DFT results

[RPBE] Sn₃VS₈, isolated sheet, biaxial in-plane strain ε = +0.75% (remark: doubtful: the cells may be in different spin or electronic states, so their differences needn't come from the stated change): work function = 6.16 eV
[GGA-PBE] GeGa2Te4, sheet: work function = 4.88 eV
[GGA-PBE] C, sheet, -1% uniaxial strain in its plane, at right angles to a shortest lattice vector (remark: doubtful): work function = 4.22 eV
[GGA-PBE] ordered W₀.₅Mo₀.₅Te₂, isolated sheet: work function = 4.39 eV
[DFT-LDA] TaIrTe4, sheet, +1% biaxial strain in its plane: work function = 4.77 eV
[optB88-vdW] HfZrSn2Se8, sheet, +2.4% uniaxial strain along a shortest lattice vector: work function = 6.17 eV
[DFT-LDA] IrAsI, sheet, -1.5% biaxial strain in its plane (remark: doubtful): work function = 4.61 eV
[GGA-PBE] ordered TiS₀.₅Se₁.₅, isolated sheet: work function = 5.40 eV